DFT results

## AlN, Zn-Ga pair (ZnAl–GaAl), charge 0, spin 1/2, about Cs symmetry, nucleus: Al with 4 N at 1.87 to 1.90 Å, 1.9 Å from the atom with the most spin, mean of 2 alike
PBEsol on HSE06 geometries results
remark: the isotropic part lacks core polarization
isotropic ²⁷Al HFCC: -15.4 MHz
²⁷Al anisotropic hyperfine constant b (A∥ = a + 2b): 0.66 MHz

## alpha-Al2O3 (R-3c), Be on Al's site, charge +1, spin 1, about C1 symmetry, nucleus: Al with 6 O at 1.84 to 2.02 Å, 1.98 Å from the atom with the most spin
r²SCAN on HSE06 geometries results
remark: the isotropic part lacks core polarization
isotropic ²⁷Al HFCC: -11.4 MHz
²⁷Al anisotropic hyperfine constant b (A∥ = a + 2b): -0.29 MHz